DFT results

strontium trisulfide (Aea2) by HSE => theoretical direct band gap 2.07 eV, theoretical E$_{gap}$ with SO coupling 2.07 eV
InGa2N3 (Cm) by HSE => theoretical direct band gap 1.92 eV, theoretical E$_{gap}$ with SO coupling 1.92 eV
Mg$_{2}$ZnS$_{3}$ (Cc) by HSE => theoretical direct band gap 4.14 eV
La3BiO6 (Ia-3) by HSE => theoretical direct band gap 3.65 eV
AsSe3 (C2/c), no spin by r²SCAN+D4 => theoretical direct band gap 1.66 eV
CuScSeS (C2/m) by r²SCAN => theoretical direct band gap 1.11 eV
Ca$_{2}$(O$_{2}$)F$_{2}$ (C2/m) by HSE => theoretical direct band gap 6.32 eV
Bi$_{2}$TeS$_{2}$ (R3m) by HSE => theoretical direct band gap 1.21 eV
hawleyite (cadmium sulphide) by HSE => theoretical direct band gap 2.11 eV, theoretical E$_{gap}$ with SO coupling 2.08 eV [measured: band gap 2.42 eV (sphalerite, 298 K), band gap 2.41 eV (cubic)]
In$_{2}$AlP$_{3}$ (I$\bar{4}$m2) by HSE => theoretical direct band gap 2.16 eV, theoretical E$_{gap}$ with SO coupling 2.12 eV
Be$_{2}$Sn$_{2}$SbP$_{3}$ (C2) by HSE => theoretical direct band gap 1.14 eV, theoretical E$_{gap}$ with SO coupling 0.93 eV